DFT results

Calculations on CaMoO3 in I4/mcm with WC yield a theoretical bandgap energy of 0.00 eV.
With r2SCAN, we obtain for Sn2MnTe2F2 in P-4m2 a formation enthalpy of -1.14 eV/atom.
With r2SCAN, we obtain for SrCa2Ni9 in R-3m (remark: doubtful: it includes the strain energy of another functional's geometry) a formation enthalpy of -0.06 eV/atom.
Calculations on Cd5Cu3 in I4mm with PET-MAD-S 1.6 (machine-learned potential) yield a lowest zone-centre optic mode frequency (negative when imaginary) of 14.47 cm-1.